Calculated properties

K3YF6 [P21/c] was studied in LDA (remark: without LO-TO splitting), where its maximum zone-center phonon frequency (no LO-TO splitting) equals 480 1/cm.